Relaxed structures from a DFT study of these cases:
- the Σ3 (111)[1-10] symmetric tilt grain boundary in CsCl-type RuAl; pulled along its normal at 0 K with the lateral lattice held, 28-site bicrystal 4.2 Å across at its narrowest with boundaries 12 Å apart
- a perfect crystal of CsCl-type RuAl; pulled normal to (111) at 0 K with the lateral lattice held and no shear, in its smallest cell

They can include metastable forms, forms that only their symmetry keeps from distorting, and reference structures, such as a clean host or a free molecule. Many lattices were held, and may come from another functional. Learned potentials proposed many of the starting structures, and made any amorphous part.

A periodic cell (1 Al and 1 Ru atoms), relaxed in PBEsol with the lattice held, which leaves a tensile stress of 23.8 GPa along z:
2
Lattice="2.1051 1.2154 1.8735 -2.1051 1.2154 1.8735 0 -2.4308 1.8735" pbc="T T T"
Ru 0 0 0
Al 0 0 2.81

A periodic cell (1 Al and 1 Ru atoms), relaxed in PBEsol with the lattice held, which leaves a tensile stress of 27.7 GPa along z:
2
Lattice="2.1051 1.2154 1.9251 -2.1051 1.2154 1.9251 0 -2.4308 1.9251" pbc="T T T"
Ru 0 0 0
Al 0 0 2.888

A periodic cell (1 Al and 1 Ru atoms), relaxed in PBEsol with the lattice held, which leaves a tensile stress of 30.2 GPa along z:
2
Lattice="2.1051 1.2154 1.9766 -2.1051 1.2154 1.9766 0 -2.4308 1.9766" pbc="T T T"
Ru 0 0 0
Al 0 0 2.965

A periodic cell (1 Al and 1 Ru atoms), relaxed in PBEsol with the lattice held, which leaves a tensile stress of 31.6 GPa along z:
2
Lattice="2.1051 1.2154 2.0282 -2.1051 1.2154 2.0282 0 -2.4308 2.0282" pbc="T T T"
Ru 0 0 0
Al 0 0 3.042

A periodic cell (1 Al and 1 Ru atoms), relaxed in PBEsol with the lattice held, which leaves a tensile stress of 32.5 GPa along z:
2
Lattice="2.1051 1.2154 2.0798 -2.1051 1.2154 2.0798 0 -2.4308 2.0798" pbc="T T T"
Ru 0 0 0
Al 0 0 3.12

A periodic cell (1 Al and 1 Ru atoms), relaxed in PBEsol with the lattice held, which leaves a tensile stress of 32.6 GPa along z:
2
Lattice="2.1051 1.2154 2.1313 -2.1051 1.2154 2.1313 0 -2.4308 2.1313" pbc="T T T"
Ru 0 0 0
Al 0 0 3.197

A periodic cell (1 Al and 1 Ru atoms), relaxed in PBEsol with the lattice held, which leaves a tensile stress of 32.8 GPa along z:
2
Lattice="2.1051 1.2154 2.1829 -2.1051 1.2154 2.1829 0 -2.4308 2.1829" pbc="T T T"
Ru 0 0 0
Al 0 0 3.274

A periodic cell (1 Al and 1 Ru atoms), relaxed in PBEsol with the lattice held, which leaves a tensile stress of 32.9 GPa along z:
2
Lattice="2.1051 1.2154 2.2345 -2.1051 1.2154 2.2345 0 -2.4308 2.2345" pbc="T T T"
Ru 0 0 0
Al 0 0 3.352

A periodic cell (1 Al and 1 Ru atoms), relaxed in PBEsol with the lattice held, which leaves a tensile stress of 32.9 GPa along z:
2
Lattice="2.1051 1.2154 2.3376 -2.1051 1.2154 2.3376 0 -2.4308 2.3376" pbc="T T T"
Ru 0 0 0
Al 0 0 3.506

A periodic cell (1 Al and 1 Ru atoms), relaxed in PBEsol with the lattice held, which leaves a tensile stress of 32.7 GPa along z:
2
Lattice="2.1051 1.2154 2.3891 -2.1051 1.2154 2.3891 0 -2.4308 2.3891" pbc="T T T"
Ru 0 0 0
Al 0 0 3.584

A periodic cell (1 Al and 1 Ru atoms), relaxed in PBEsol with the lattice held, which leaves a tensile stress of 32.5 GPa along z:
2
Lattice="2.1051 1.2154 2.4407 -2.1051 1.2154 2.4407 0 -2.4308 2.4407" pbc="T T T"
Ru 0 0 0
Al 0 0 3.661

A periodic cell (1 Al and 1 Ru atoms), relaxed in PBEsol with the lattice held, which leaves a tensile stress of 32.9 GPa along z:
2
Lattice="2.1051 1.2154 2.3118 -2.1051 1.2154 2.3118 0 -2.4308 2.3118" pbc="T T T"
Ru 0 0 0
Al 0 0 3.468

A periodic cell (1 Al and 1 Ru atoms), relaxed in PBEsol with the lattice held, which leaves a tensile stress of 33.0 GPa along z:
2
Lattice="2.1051 1.2154 2.2989 -2.1051 1.2154 2.2989 0 -2.4308 2.2989" pbc="T T T"
Ru 0 0 0
Al 0 0 3.448

A periodic cell (1 Al and 1 Ru atoms), relaxed in RPBE with the lattice held, which leaves a tensile stress of 0.0 GPa along z:
2
Lattice="2.1361 1.2333 1.7441 -2.1361 1.2333 1.7441 0 -2.4666 1.7441" pbc="T T T"
Ru 0 0 0
Al 0 0 2.616

A periodic cell (1 Al and 1 Ru atoms), relaxed in RPBE with the lattice held, which leaves a tensile stress of 9.2 GPa along z:
2
Lattice="2.1361 1.2333 1.7965 -2.1361 1.2333 1.7965 0 -2.4666 1.7965" pbc="T T T"
Ru 0 0 0
Al 0 0 2.695

A periodic cell (1 Al and 1 Ru atoms), relaxed in RPBE with the lattice held, which leaves a tensile stress of 16.0 GPa along z:
2
Lattice="2.1361 1.2333 1.8488 -2.1361 1.2333 1.8488 0 -2.4666 1.8488" pbc="T T T"
Ru 0 0 0
Al 0 0 2.773

A periodic cell (1 Al and 1 Ru atoms), relaxed in RPBE with the lattice held, which leaves a tensile stress of 20.9 GPa along z:
2
Lattice="2.1361 1.2333 1.9011 -2.1361 1.2333 1.9011 0 -2.4666 1.9011" pbc="T T T"
Ru 0 0 0
Al 0 0 2.852

A periodic cell (1 Al and 1 Ru atoms), relaxed in RPBE with the lattice held, which leaves a tensile stress of 24.2 GPa along z:
2
Lattice="2.1361 1.2333 1.9534 -2.1361 1.2333 1.9534 0 -2.4666 1.9534" pbc="T T T"
Ru 0 0 0
Al 0 0 2.93

A periodic cell (1 Al and 1 Ru atoms), relaxed in RPBE with the lattice held, which leaves a tensile stress of 26.3 GPa along z:
2
Lattice="2.1361 1.2333 2.0057 -2.1361 1.2333 2.0057 0 -2.4666 2.0057" pbc="T T T"
Ru 0 0 0
Al 0 0 3.009

A periodic cell (1 Al and 1 Ru atoms), relaxed in RPBE with the lattice held, which leaves a tensile stress of 27.4 GPa along z:
2
Lattice="2.1361 1.2333 2.0581 -2.1361 1.2333 2.0581 0 -2.4666 2.0581" pbc="T T T"
Ru 0 0 0
Al 0 0 3.087

A periodic cell (1 Al and 1 Ru atoms), relaxed in RPBE with the lattice held, which leaves a tensile stress of 28.0 GPa along z:
2
Lattice="2.1361 1.2333 2.1104 -2.1361 1.2333 2.1104 0 -2.4666 2.1104" pbc="T T T"
Ru 0 0 0
Al 0 0 3.166

A periodic cell (1 Al and 1 Ru atoms), relaxed in RPBE with the lattice held, which leaves a tensile stress of 28.0 GPa along z:
2
Lattice="2.1361 1.2333 2.1627 -2.1361 1.2333 2.1627 0 -2.4666 2.1627" pbc="T T T"
Ru 0 0 0
Al 0 0 3.244

A periodic cell (1 Al and 1 Ru atoms), relaxed in RPBE with the lattice held, which leaves a tensile stress of 28.2 GPa along z:
2
Lattice="2.1361 1.2333 2.215 -2.1361 1.2333 2.215 0 -2.4666 2.215" pbc="T T T"
Ru 0 0 0
Al 0 0 3.323

A periodic cell (1 Al and 1 Ru atoms), relaxed in RPBE with the lattice held, which leaves a tensile stress of 28.3 GPa along z:
2
Lattice="2.1361 1.2333 2.2674 -2.1361 1.2333 2.2674 0 -2.4666 2.2674" pbc="T T T"
Ru 0 0 0
Al 0 0 3.401

A periodic cell (1 Al and 1 Ru atoms), relaxed in RPBE with the lattice held, which leaves a tensile stress of 28.2 GPa along z:
2
Lattice="2.1361 1.2333 2.372 -2.1361 1.2333 2.372 0 -2.4666 2.372" pbc="T T T"
Ru 0 0 0
Al 0 0 3.558

A periodic cell (1 Al and 1 Ru atoms), relaxed in RPBE with the lattice held, which leaves a tensile stress of 28.1 GPa along z:
2
Lattice="2.1361 1.2333 2.4243 -2.1361 1.2333 2.4243 0 -2.4666 2.4243" pbc="T T T"
Ru 0 0 0
Al 0 0 3.637

A periodic cell (1 Al and 1 Ru atoms), relaxed in RPBE with the lattice held, which leaves a tensile stress of 27.9 GPa along z:
2
Lattice="2.1361 1.2333 2.4767 -2.1361 1.2333 2.4767 0 -2.4666 2.4767" pbc="T T T"
Ru 0 0 0
Al 0 0 3.715

A periodic cell (1 Al and 1 Ru atoms), relaxed in RPBE with the lattice held, which leaves a tensile stress of 28.3 GPa along z:
2
Lattice="2.1361 1.2333 2.3328 -2.1361 1.2333 2.3328 0 -2.4666 2.3328" pbc="T T T"
Ru 0 0 0
Al 0 0 3.499
